| Formula | System | Method | Remark | Core-level Zn 2p3/2 binding energy (from the vacuum level of the adsorbate-free surface, calibrated to one measured line) [eV] |
|---|---|---|---|---|
| hydroxylated (0001) surface of wurtzite ZnO with 5.6 bridging OH groups per nm² | surface Zn atom (bonded to 4 O; 1.3 Å below the adsorbate-free surface's top heavy atom; one of 2 alike) beside intact adsorbed CO2, adsorbate coverage of 0.92 per nm² | r2SCAN ΔSCF on r2SCAN+rVV10 geometries | the slab has an unscreened polarization field; the slab's own field lowers the top's lines by roughly 0.2 eV against the substrate's; its calibration, in a metal, may not carry over; a bond of the surface opens | 1024.51 |